[HSE06] RuPtAl2 in Fmm2, no. 42: theoretical energy band gap = 0.00 eV